Simulation summary

(11-20)-oriented CoCu surface in No. 187, 12.3-Å-thick slab / RPBE (remark: doubtful: it includes the strain energy of another functional's geometry) / E_surf 2.15 J/m²
(1 0 0)-oriented FeTeSe surface in No. 31, 3.8-Å-thick slab / PET-OMAD-S (machine-learned potential) / E_surf 0.89 J/m²